With HSE06, we obtain for a P–N defect pair (P$_{\mathrm{C}}$–N$_{\mathrm{i}}$) in 4H-carborundum (No. 186) (ground-state configuration in each charge state) (remark: the pair may not be bound; its two charges lie on unlike sites or axes; not checked against measurements) a trap level E$_{t}$ − E$_{v}$ (0/2+) of 0.91 eV, a shift per unit pressure of the (+2/0) defect level measured from the valence band edge, E$_{T}$ − E$_{V}$ of 10 meV/GPa and a pressure coefficient of E$_{C}$ − ε(+2/0) of -8 meV/GPa.
Calculations on an interstitial As atom (As$_{\mathrm{i}}$) in IGZO (ZnInGaO$_{4}$) (No. 160) with r2SCAN with HSE06 band edges (remark: a lower state may be missing; an unsure finite-size correction; the host's gap may be too narrow) yield a trap level E$_{t}$ − E$_{v}$ (+/3+) of 2.38 eV and a trap depth E$_{c}$ − E$_{t}$ (+/3+) of 0.65 eV.